Calculated properties

r²SCAN predicts that MgPbSe₃Sn (I4mm) (remark: doubtful) has an electron band mass of 0.25 mₑ.
HSE06+D3 gives C₂H₆Cl₅SeTa (Cmc2₁) ((001) biaxial strain, ε = +1%) (remark: doubtful) an electron band mass of 5.33 mₑ.
r²SCAN gives Mg3Sb2O8 (Cmce) an electron band mass of 0.35 mₑ.
GLLB-SC gives F₅GaZn (Immm) an electron band mass of 0.51 mₑ.
TM predicts that A-type Y2O3 (P-3m1) has an electron band mass of 0.80 mₑ.
r²SCAN predicts that CsI₄MgRb (Cmcm) has an electron band mass of 0.48 mₑ.
GGA-PBEsol gives Mg₂O₆PbZr (R3) ((0001) biaxial strain, ε = +2%) an electron band mass of 0.49 mₑ.
r2SCAN+D3(BJ) gives C6H11NSe5 (P1) (remark: doubtful) an electron band mass of 2.43 mₑ.
r²SCAN predicts that SnO2 (I4/m) (+2.25% shear strain between [100] and [001]) has an electron band mass of 0.31 mₑ. Experimentally, unstrained SnO2 (P42/mnm) has an electron mass of 0.3 m_e (density-of-states).
mTASK gives C26H26S2 (P-1) (at 2 GPa) (remark: doubtful) an electron band mass of 3.28 mₑ.
r²SCAN predicts that CdF₆MgRb₂ (Fm-3m) ((001) biaxial strain, ε = -1%) has an electron band mass of 0.54 mₑ.
rev-vdW-DF2 predicts that In2Ga2Te3Se3 (Cm) (on the lattice of In2Ga2Te3S3) (remark: doubtful: the gap is so narrow that the bands may be inverted) has an electron band mass of 0.08 mₑ.
r²SCAN predicts that LiNaTe₂Zn (P3m1) ((0001) biaxial strain, ε = +3%) has an electron band mass of 0.14 mₑ.
r²SCAN gives BaF₆Pb (R-3) an electron band mass of 0.80 mₑ.
r²SCAN gives HgK₂S₄Sn (C2) an electron band mass of 0.37 mₑ.
SCAN gives HfK₂Li₂Se₄ (C2/m) (remark: doubtful) an electron band mass of 0.46 mₑ.
SOGGA11 predicts that Fe₂MgO₉Sr₃ (P-3m1) (remark: doubtful) has an electron band mass of 2.64 mₑ.
r²SCAN predicts that AlRbS₂ (C2/c) has an electron band mass of 0.34 mₑ.
GGA-PBEsol gives BaSi7P10 (P1) (+1.6% biaxial strain in the (001) plane, other dimensions held) an electron band mass of 0.35 mₑ.
r2SCAN+rVV10 predicts that C₄H₈N₂O₂Se (P-1) (+3% [010] uniaxial strain, lateral dimensions fixed) (remark: doubtful) has an electron band mass of 3.89 mₑ.
optPBE-vdW predicts that Na₂PtS₂ (Immm) (under uniaxial strain of -0.8% in the [010] direction) (remark: doubtful) has an electron band mass of 0.42 mₑ.
HSE06+D3 predicts that hexagonal HgO has an electron band mass of 1.20 mₑ.
GGA-PBEsol predicts that zircon-type LuVO4 (I41/amd) (-1.5% biaxial strain in the (001) plane) has an electron band mass of 1.08 mₑ.
HSE06+D3 gives C₂H₆Hg (P2₁/c) (remark: doubtful) an electron band mass of 1.01 mₑ.
HSE predicts that delafossite LaCuO2 (R-3m) (+3% biaxial strain in the (11-20) plane, other dimensions held) has an electron band mass of 0.77 mₑ.
r²SCAN predicts that CuSScSe (C2/m) has an electron band mass of 0.96 mₑ.
rVV10 gives C₆H₁₈Cr₂N₁₂ (R-3) (under uniaxial strain of +0.8% in the [1-100] direction) (remark: doubtful) an electron band mass of 4.91 mₑ.
r²SCAN predicts that IrSbTe (P213) (remark: doubtful: two programs disagree under PBEsol) has an electron band mass of 1.05 mₑ.
GGA-PBEsol predicts that Ag₂MgSe₄Zr (I-4) ((001) biaxial strain, ε = +3.6%) has an electron band mass of 0.72 mₑ.
r²SCAN predicts that ClCs₂F₅MnNa (I4mm) (remark: doubtful) has an electron band mass of 5.57 mₑ.
SCC-DFTB+LJ (tight binding) gives C₂₀H₂₀S₂ (P-1) (remark: doubtful) an electron band mass of 7.31 mₑ.
TASK gives CuGaSi2O6 (R3) (at 10 GPa) an electron band mass of 0.43 mₑ.